| formula | system | method | remark | result |
|---|---|---|---|---|
| added nitrogen atom in amorphous Ru₇₂B₂₈ | mean over cells, without zero-point energy | PBEsol on rescaled r2SCAN geometries | not checked against measurements; a most stable site has a host atom moved to another place, and a lower one may have been missed; an unconverged hop may be higher; for H in metallic glasses such barriers are mostly above the measured ones; a learned potential made the glass | diffusion activation energy ED 1.62 eV |
| α-cristobalite SiO2(101) with 4.9 single silanols per nm² | C atom (in C9H17N2O3Zr; bonded to 2 H, N and O) of the adsorbed product of the step O-Zr(C5H5)(NMe2)2* + O3 → O-Zr(C5H5)(NMe2)(NMeCH2-OOOH)* (earlier: ZrCp(NMe2)3 binds at O-H and loses NMe2 as HNMe2), coverage 0.61 per nm² | r2SCAN+rVV10 | the product may have lower forms | minimum C–H bond length 1.09 Å; largest bond length d(C–H) 1.10 Å; height above the topmost non-hydrogen atom of the adsorbate-free surface 2.7 Å |
| cyclo[CCCHCHCCHCHCH]* → CHCHCCCHCHCCH* on Rh(100) | - | rev-vdW-DF2 | not checked against measurements | ΔEr (each adsorbed species calculated separately) -1.08 eV |
| single Pt adatom at a type-A step edge (square microfacet) of Ag(111) | - | transition-state theory on r2SCAN+rVV10 | this method missed its lab check on barriers; the adatom is metastable, as it's lower once it enters or rearranges the surface | downhill hop rate across the step edge, per path, 25 °C 9.2e-06 s⁻¹; downhill hop rate across the step edge, per path, 100 °C 0.027 s⁻¹; downhill hop rate across the step edge, per path, 250 °C 240 s⁻¹; downhill hop rate across the step edge, per path, 400 °C 36000 s⁻¹ |
| the gas-phase ligand exchange Hf(N(CH3)2)3Cp + Al(CH3)3 → Hf(N(CH3)2)2(CH3)Cp + Al(N(CH3)2)(CH3)2 | - | transition-state theory with Eckart tunneling on PBE0-D3(BJ)//ωB97X-D3(BJ) | not checked against measurements; part of the path wasn't followed, so the barrier may be higher; overstated, as the saddle lies below the reactants | log10(k∞/cm³ molecule⁻¹ s⁻¹) at 100 °C -15.0; log10(k∞/cm³ molecule⁻¹ s⁻¹) at 200 °C -15.3; log10(k∞/cm³ molecule⁻¹ s⁻¹) at 300 °C -15.4; log10(k∞/cm³ molecule⁻¹ s⁻¹) at 400 °C -15.4 |
| 2H-WSe₂:Br (P63/mmc, [Br] = 5.0×10²⁰ cm⁻³, 1.56% of Se sites) | bulk layered crystal, periodic array of neutral dopants, at the undoped r2SCAN+rVV10 lattice, no spin-orbit coupling | r2SCAN on r2SCAN+rVV10 geometries | not checked against measurements; one dopant per cell can't show mixed charge states | free electrons per dopant 1 |
| (V_O + H) near the interface of β-Ga₂O₃(2̄01) with overlying amorphous Al₂O₃ | 5.0 Å into the amorphous Al2O3 from interface 1 | DFT (r2SCAN) | one site in one model; shallow levels aren't counted; the passivant doesn't stay bonded at the defect | lowest-formation-energy charge state, EF at VBM of β-Ga₂O₃ 3 e; stable charge state at EF = CBM of β-Ga₂O₃ 1 e |
| amorphous In-Ga oxide (In:Ga = 1:5) | O atom (bonded to 1 In and 2 Ga; 3.15 Å from the defect) at an O vacancy holding one H (charge +1; as H on metal; the missing O was bonded to 3 Ga; nearest metals Ga at 1.8 Å, Ga at 1.9 Å, Ga at 2.2 Å, Ga at 3.6 Å and Ga at 3.8 Å) | LAK on r2SCAN geometries | such values missed their lab check; a learned potential made the glass | ¹⁷O quadrupolar coupling constant C_Q 5.11 MHz |